Crystal; Space group; Case; Method; Result
TlGaPAs; P3m1, No. 156; +2% uniaxial strain parallel to [0001]; MACE-MPA-0 (machine-learned potential); "strain energy 2.575 meV per atom; uniaxial stress σ (positive in tension) 1.601 GPa"
La₂AuCuSe₄; Pma2, No. 28; ε_biax = -3.6% in the (001) plane; PBEsol; "strain energy 17.48 meV per atom; average of the two in-plane principal stresses (tension taken as positive) -3.369 GPa"